Simulation summary

compound, symmetry, functional, result
Ho3Ni6Si2, "Im-3m, #229", r²SCAN, ⟨V_Bader⟩(Ho) 16.2 Å3; ⟨V_Bader⟩(Ni) 13.4 Å3; ⟨V_Bader⟩(Si) 16.4 Å3
Mn11Si5, Pm-3m, r²SCAN, ⟨V_Bader⟩(Mn) 10.6 Å3; ⟨V_Bader⟩(Si) 12.2 Å3
Ca2Au4ZnGe3, "P-4m2, #115", r²SCAN, ⟨V_Bader⟩(Ca) 14.5 Å3; ⟨V_Bader⟩(Au) 25.4 Å3; ⟨V_Bader⟩(Zn) 15.1 Å3; ⟨V_Bader⟩(Ge) 18.9 Å3
CaAg2As2, I4/mmm, r²SCAN, ⟨V_Bader⟩(Ca) 14.8 Å3; ⟨V_Bader⟩(Ag) 19.9 Å3; ⟨V_Bader⟩(As) 25.5 Å3
antiperovskite Nd3InN, -, r²SCAN, ⟨V_Bader⟩(Nd) 22.9 Å3; ⟨V_Bader⟩(In) 43.1 Å3; ⟨V_Bader⟩(N) 15.2 Å3
Sc2Cu5Zn12, R-3m, r²SCAN, ⟨V_Bader⟩(Sc) 12.5 Å3; ⟨V_Bader⟩(Cu) 13.4 Å3; ⟨V_Bader⟩(Zn) 14.8 Å3
Li3Mg2RhO6, "C2/m, #12", r²SCAN, ⟨V_Bader⟩(Li) 3.0 Å3; ⟨V_Bader⟩(Mg) 4.4 Å3; ⟨V_Bader⟩(Rh) 10.0 Å3; ⟨V_Bader⟩(O) 13.5 Å3
Tl3MnSn2Te6, "C2/m, #12", r2SCAN+rVV10, ⟨V_Bader⟩(Tl) 29.7 Å3; ⟨V_Bader⟩(Mn) 14.1 Å3; ⟨V_Bader⟩(Sn) 23.1 Å3; ⟨V_Bader⟩(Te) 36.8 Å3
Na3Tl3CrBr8, "C2/m, #12", r2SCAN+U+rVV10, ⟨V_Bader⟩(Na) 9.6 Å3; ⟨V_Bader⟩(Tl) 32.4 Å3; ⟨V_Bader⟩(Cr) 13.1 Å3; ⟨V_Bader⟩(Br) 39.0 Å3
AcGaHfO5, C2/c, r²SCAN, ⟨V_Bader⟩(Ga) 9.0 Å3; ⟨V_Bader⟩(Ac) 21.8 Å3; ⟨V_Bader⟩(Hf) 9.9 Å3; ⟨V_Bader⟩(O) 14.9 Å3
Mn4FeNi15, "P4/mmm, #123", r²SCAN, ⟨V_Bader⟩(Mn) 10.0 Å3; ⟨V_Bader⟩(Fe) 10.1 Å3; ⟨V_Bader⟩(Ni) 11.5 Å3
Sc4SbTeSe2, "P2/m, #10", r²SCAN, ⟨V_Bader⟩(Sc) 12.0 Å3; ⟨V_Bader⟩(Sb) 36.9 Å3; ⟨V_Bader⟩(Te) 36.9 Å3; ⟨V_Bader⟩(Se) 30.3 Å3
HfZr3, Pmmn, r²SCAN, ⟨V_Bader⟩(Hf) 27.5 Å3; ⟨V_Bader⟩(Zr) 21.8 Å3
Sc4NiSi8, Pmm2, r²SCAN, ⟨V_Bader⟩(Sc) 10.7 Å3; ⟨V_Bader⟩(Ni) 14.9 Å3; ⟨V_Bader⟩(Si) 19.2 Å3
Mg2NiO3, "C2/m, #12", r2SCAN+U, ⟨V_Bader⟩(Mg) 4.4 Å3; ⟨V_Bader⟩(Ni) 8.6 Å3; ⟨V_Bader⟩(O) 12.6 Å3
Nb8N, "P4_2/mnm, #136", r²SCAN, ⟨V_Bader⟩(Nb) 17.5 Å3; ⟨V_Bader⟩(N) 10.2 Å3
Ba2In3PaTe6, "C2/m, #12", r2SCAN+rVV10, ⟨V_Bader⟩(Ba) 29.5 Å3; ⟨V_Bader⟩(In) 32.0 Å3; ⟨V_Bader⟩(Pa) 22.8 Å3; ⟨V_Bader⟩(Te) 46.6 Å3
Ba2NF, "R-3m, #166", r²SCAN, ⟨V_Bader⟩(Ba) 27.1 Å3; ⟨V_Bader⟩(N) 20.5 Å3; ⟨V_Bader⟩(F) 17.1 Å3
Ba6MgAg3, "P2_1/m, #11", r²SCAN, ⟨V_Bader⟩(Ba) 43.0 Å3; ⟨V_Bader⟩(Mg) 49.4 Å3; ⟨V_Bader⟩(Ag) 48.4 Å3
CuNiTe4, "C2/m, #12", r²SCAN, ⟨V_Bader⟩(Cu) 13.8 Å3; ⟨V_Bader⟩(Ni) 12.7 Å3; ⟨V_Bader⟩(Te) 28.9 Å3
BiGaSnO5, "C2/c, #15", r²SCAN, ⟨V_Bader⟩(Bi) 18.2 Å3; ⟨V_Bader⟩(Ga) 8.8 Å3; ⟨V_Bader⟩(Sn) 9.8 Å3; ⟨V_Bader⟩(O) 13.9 Å3
red bronze KMo3O9, C2/m, r2SCAN+U, ⟨V_Bader⟩(K) 19.9 Å3; ⟨V_Bader⟩(Mo) 9.4 Å3; ⟨V_Bader⟩(O) 14.6 Å3
Mg2RhPt, "P4/mmm, #123", r²SCAN, ⟨V_Bader⟩(Mg) 5.1 Å3; ⟨V_Bader⟩(Rh) 24.1 Å3; ⟨V_Bader⟩(Pt) 25.8 Å3
Ti4PdCu, "Cmmm, #65", r²SCAN, ⟨V_Bader⟩(Ti) 13.1 Å3; ⟨V_Bader⟩(Pd) 21.9 Å3; ⟨V_Bader⟩(Cu) 17.2 Å3
HfIr2Zn, "Fm-3m, #225", r²SCAN, ⟨V_Bader⟩(Hf) 11.3 Å3; ⟨V_Bader⟩(Ir) 19.8 Å3; ⟨V_Bader⟩(Zn) 10.6 Å3
C7H7Cl2NO2S, "P-1, #2", r2SCAN+rVV10, ⟨V_Bader⟩(C) 10.0 Å3; ⟨V_Bader⟩(H) 5.6 Å3; ⟨V_Bader⟩(O) 18.6 Å3; ⟨V_Bader⟩(N) 13.2 Å3; ⟨V_Bader⟩(S) 5.7 Å3; ⟨V_Bader⟩(Cl) 28.9 Å3
LiBaScS3, "Cmcm, #63", r²SCAN, ⟨V_Bader⟩(Li) 3.1 Å3; ⟨V_Bader⟩(Ba) 25.8 Å3; ⟨V_Bader⟩(Sc) 10.4 Å3; ⟨V_Bader⟩(S) 30.4 Å3
CoH10As4O16, "P-1, #2", r2SCAN+U+rVV10, ⟨V_Bader⟩(Co) 9.2 Å3; ⟨V_Bader⟩(H) 1.5 Å3; ⟨V_Bader⟩(As) 7.8 Å3; ⟨V_Bader⟩(O) 16.3 Å3
Cu2InTe3, Imm2, r2SCAN+rVV10, ⟨V_Bader⟩(Cu) 16.6 Å3; ⟨V_Bader⟩(In) 24.2 Å3; ⟨V_Bader⟩(Te) 36.5 Å3
Cu3MgCo4O12, "Im-3, #204", r2SCAN+U, ⟨V_Bader⟩(Cu) 8.3 Å3; ⟨V_Bader⟩(Mg) 5.3 Å3; ⟨V_Bader⟩(Co) 6.8 Å3; ⟨V_Bader⟩(O) 9.8 Å3
Sc2ZnSe, "Cmcm, #63", r²SCAN, ⟨V_Bader⟩(Sc) 12.3 Å3; ⟨V_Bader⟩(Zn) 25.8 Å3; ⟨V_Bader⟩(Se) 29.0 Å3
C13H11FO4, P-1, r2SCAN+rVV10, ⟨V_Bader⟩(C) 9.2 Å3; ⟨V_Bader⟩(H) 6.4 Å3; ⟨V_Bader⟩(O) 16.1 Å3; ⟨V_Bader⟩(F) 14.4 Å3